Q: What does HSE06+D3(BJ) give for Ga6Te2Se3S (P3m1, #156) (remark: doubtful)?
A: The mean electron effective mass is 0.16 electron masses.

Task: estimate the r²SCAN result for CdHgZnS3 (P3m1, #156).
Answer: theoretical band gap 0.95 eV

Task: estimate the PET-OMAD-S (machine-learned potential) result for ZnSc3AsTe4 (P1, #1) (remark: without LO-TO splitting).
Answer: highest zone-center phonon frequency 273 cm⁻¹

Task: estimate the LDA result for A15 Cr3Ge (+1% [111] uniaxial strain).
Answer: theoretical band gap 0.00 eV
When unstrained Cr3Ge (A15, Pm-3n) is measured, the band gap is 0 eV (a metal, no gap).

Task: estimate the PET-OMat-S (machine-learned potential) result for Ni2Ge (P6_3/mmc, #194).
Answer: volume 11.8 Å³ per atom

Q: What does HISS give for HgCu5 (P-62m, #189)?
A: The lowest optical phonon at the zone centre (negative if imaginary) is 90.22 cm⁻¹.

Task: estimate the rVV10 result for C8H6N2O2S4 (P-1, #2) (at 3 gigapascals).
Answer: mean electron effective mass 0.64 electron masses

Task: estimate the GFN1-xTB (tight binding) result for Sn3Si2 (R3m, #160) (-0.8% [11-20] uniaxial strain).
Answer: energy relative to the unstrained cell 0.344 meV/atom and uniaxial stress, positive in tension -0.481 GPa

Task: estimate the r²SCAN result for La2ZnIrO6 (P21/c) (at 7.5 GPa).
Answer: longest distance from La to its first shell of neighbours 2.744 Å and change in volume -3.995 %

Task: estimate the MACE-MPA-0 (machine-learned potential) result for ZnFe3S4 (P-43m, #215) (remark: not the ground state).
Answer: formation energy -0.21 eV per atom

Task: estimate the PBEsol result for Na2AlNiO4 (P2/m, #10) (at 2 gigapascals) (remark: not the ground state).
Answer: net magnetic moment 0.00 μB per atom

Q: What does rev-vdW-DF2 give for CrS2 (Fmm2)?
A: The theoretical smallest direct gap is 0.951 eV.

Q: What does PBEsol give for Mg12Zn2In3Ga (P-6, #174) ((10-10) biaxial strain, ε = +3%)?
A: The volume is 21.6 Å³ per atom.

Task: estimate the SevenNet-l3i5 (machine-learned potential) result for SnTe (P6_3/mmc, #194) (initially wurtzite).
Answer: energy relative to the NiAs type structure 75.88 meV/atom

Task: estimate the SevenNet-0 (machine-learned potential) result for NaCuC2 (P4/mmm, #123).
Answer: shear modulus (Hill average) 22.14 GPa, Young's modulus (Hill average) 57.56 GPa, elastic constant C11 41.87 GPa, elastic constant C12 18.13 GPa, elastic constant C13 4.94 GPa and elastic constant C33 464.8 GPa

Task: estimate the r²SCAN result for CaAg2Se4 (I41/a) (at 1 GPa).
Answer: lattice constant a 7.367 Å, lattice constant c 12.41 Å, density 5.636 g/cm³ and mean distance to the nearest neighbour 2.570 Å